## tetragonal (P42/nmc) HfO2 with Sc on 12.5% of the cation sites and compensating vacancies on 3.12% of the O sites, clamped to the polar phase's (111) plane at +2% biaxial strain, in its own lowest orientation, one quasi-random Hf28Sc4O62 cell
LDA results
remark: not checked against measurements; the tetragonal cell is distorted, and is tetragonal only on average
min(a_pc, b_pc, c_pc): 5.017 angstrom
intermediate-length cell edge in the pseudocubic setting: 5.053 angstrom
longest pseudocubic lattice constant: 5.115 angstrom

## yttrium and tungsten co-doped Hf0.5Zr0.5O2, monoclinic P21/c polymorph, 12.5% and 6.25% of cation sites respectively, σ = 0, single SQS configuration, Hf13Zr13Y4W2O64
LDA results
remark: not checked against measurements
min(a_pc, b_pc, c_pc): 5.093 angstrom
intermediate-length cell edge in the pseudocubic setting: 5.182 angstrom
longest pseudocubic lattice constant: 5.231 angstrom

## Hf0.5Zr0.5O2 + 6.25 at.% Al (cation basis), orthorhombic Pbca, antipolar, with 1.56% of O sites empty to balance the dopant charge, Hf15Zr15Al2O63 SQS supercell, one configuration, matched to the polar phase's (111) plane at -3% biaxial strain, own lowest-energy orientation
r2SCAN+rVV10 results
remark: not checked against measurements
min(a_pc, b_pc, c_pc): 4.940 angstrom
intermediate-length cell edge in the pseudocubic setting: 5.015 angstrom
longest pseudocubic lattice constant: 5.180 angstrom

## P21/c HfO2 with 3.12% of the cations replaced by Si, σ = 0, single SQS configuration, Hf31SiO64
HSE06 results
remark: not checked against measurements
min(a_pc, b_pc, c_pc): 5.115 angstrom
intermediate-length cell edge in the pseudocubic setting: 5.146 angstrom
longest pseudocubic lattice constant: 5.320 angstrom